Q: What does r²SCAN give for Ca on Al's site next to Si on Al's site in wurtzite AlN (P63mc) (in its lowest form at each charge) (remark: not checked against measurements)?
A: The transition level above valence band (+1/0) is 0.24 eV, the pressure coefficient of the transition level's height above the valence band (+1/0) is 1 meV/GPa and the pressure coefficient of the transition level's depth below the conduction band (+1/0) is 41 meV/GPa.

Q: What does DD-r2SCAN give for C on O's site next to La on Hf's site in monoclinic HfO2 (P21/c) (on the O site with 4 Hf neighbours at a mean 2.20 Å, net spin 0 μB at charge -1 and 1 μB at charge -2, in a metastable form at charge -2)?
A: The transition level above valence band (-1/-2) is 4.25 eV and the transition level below conduction band (-1/-2) is 2.33 eV.

Task: estimate the DD-RSH-CAM result for Ti_{Al} in Al4Sb3As (P-43m, cubic) (alloy with an ordered atomic arrangement) (remark: spin-orbit coupling matters here, and is left out; less sure for a partly filled d or f shell; this method missed its lab check).
Answer: transition level above valence band (0/-1) 0.93 eV and transition level below conduction band (0/-1) 0.54 eV

Task: estimate the r2SCAN with HSE06 band edges result for Zn on In's site in InAl3P4 (P-43m) (an ordered alloy) (remark: may be too deep; the host's gap may be too narrow; only probably shallow; this method missed its lab check).
Answer: transition level above valence band (0/-1) 0.18 eV and transition level below conduction band (0/-1) 2.22 eV

Q: What does HSEsol give for Ag_{Zn} in zinc monoxide (ZnO) (ground-state structure at each charge state q) (remark: not checked against measurements)?
A: The transition level above valence band (+1/0) is 0.26 eV, the pressure coefficient of the transition level's height above the valence band (+1/0) is -6 meV/GPa and the pressure coefficient of the transition level's depth below the conduction band (+1/0) is 20 meV/GPa.

Task: estimate the r²SCAN result for Ag on Hf's site in HfZrO4 (Pc) (net spin 1 μB at charge 0 and 0 μB at charge -1) (remark: this method missed its lab check).
Answer: transition level above valence band (0/-1) 0.61 eV and transition level below conduction band (0/-1) 3.86 eV

Q: What does DD-RSH-CAM give for Pt_{Li} in ferroelectric lithium metatantalate (remark: spin-orbit coupling matters here, and is left out; less sure for a partly filled d or f shell; an unsure finite-size correction; a charge may not be stable; the carriers may be the host's own)?
A: The transition level above valence band (+6/+5) is 1.21 eV and the transition level below conduction band (+6/+5) is 5.33 eV.

Task: estimate the HSE result for H_{Te} in Bi3SbTe6 (R-3m, rhombohedral) (ordered alloy, 6c site with 3 Bi nearest neighbors at an average distance of 3.07 Å) (remark: spin-orbit coupling matters here, and is left out; a charge may not be stable; this method missed its lab check).
Answer: transition level above valence band (+3/+1) 0.04 eV and transition level below conduction band (+3/+1) 0.68 eV